First-principles data

[r2SCAN-L] monoclinic CuLi2SbS4 in #7 (remark: doubtful: it includes the strain energy of another functional's geometry): energy relative to the composition-weighted average of Cu3SbS4 and Li3SbS4 in their Pmn21 forms = 1.737 meV atom⁻¹